Calculated properties

We ran r2SCAN meta-GGA on Ti2CuZn8 [C2/m, no. 12] and found that its volume is 14.3 Å³/atom.

We ran r2SCAN+U on BiNi2SbO6 [R3, no. 146] and found that its volume is 11.9 Å³/atom.

When LaPtGeSi2 [I4mm, no. 107] is calculated with r2SCAN meta-GGA, the volume is 19.1 Å³/atom.

When Sc3AlSi2 [Immm, no. 71] is calculated with r2SCAN meta-GGA, the volume is 18.8 Å³/atom.

We ran r2SCAN meta-GGA on RuRh8 [I4/mmm] and found that its volume is 13.7 Å³/atom.

We ran r2SCAN+U on InPuBr4 [C2/c] and found that its volume is 37.5 Å³/atom.

We ran r2SCAN+U+rVV10 on Cs2CaCrBr6 [C2/m, no. 12] and found that its volume is 34.1 Å³/atom.

When PbGa2UCl8 [P2/m] is calculated with r2SCAN+rVV10, the volume is 30.6 Å³/atom.

We ran r2SCAN meta-GGA on CaIrGaAl [Cmc21] and found that its volume is 19.7 Å³/atom.

We ran r2SCAN meta-GGA on La6AgIn5 [Cmmm, no. 65] and found that its volume is 30.7 Å³/atom.

We ran r2SCAN+rVV10 on ordered Zr0.75Ti0.25Bi [Pmmn, no. 59] and found that its volume is 24.8 Å³/atom.

We ran r2SCAN meta-GGA on Sc2TaRu5Si2 [P4/mbm] and found that its volume is 15.2 Å³/atom.

When Sr2Au4In3Bi [P-4m2, no. 115] is calculated with r2SCAN meta-GGA, the volume is 25.9 Å³/atom.

When Cs2Sc2NpS6 [C2/m, no. 12] is calculated with r2SCAN+rVV10, the volume is 28.6 Å³/atom.

When LaReCdH6 [F-43m] is calculated with r2SCAN meta-GGA, the volume is 10.6 Å³/atom.

When ScPtAg2 [I4/mmm] is calculated with r2SCAN meta-GGA, the volume is 17.1 Å³/atom.